- NaHg(0 0 1) (#63), 5.3 Å film: DFT-r2SCAN density of states within about 0.2 eV of the Fermi energy 0.391 states/eV per atom
- alpha-titanium(0001), 6.9 Å film: PW91 density of states within about 0.2 eV of the Fermi energy 2.053 states/eV per atom